| formula | case | method | remark | in-plane IR intensity per cell (x + y) [km/mol] |
|---|---|---|---|---|
| low-cristobalite SiO2(101) (single-silanol coverage: 4.9 nm⁻²) | band of the bend of OH bonded to Si (mixed with the Si-O stretch of OH bonded to Si; motion of the slab's own bonds; the lower in wavenumber of 2 such; 4 modes per cell) at the reacting site after the step O-H* + HfCp2Cl2 → O-Hf(C5H5)2Cl* + HCl, 1.6 nm² cell | PBEsol | not checked against measurements; the product may have lower forms; rough, from few k-points | 490 |